r2SCAN+rVV10 predicts that rhombohedral Li2Ce4N4S3 in R3m has an E_form of -1.9 eV/atom.

DFT-r2SCAN predicts that tetragonal Ca2MgGa2 in P4/mbm has an E_form of -0.4 eV/atom.

r2SCAN+rVV10 gives cubic BaSrPtTe in F-43m an E_form of -1.2 eV/atom.

DFT-r2SCAN gives hexagonal Ti5Sn3 in P63/mcm an E_form of -0.4 eV/atom.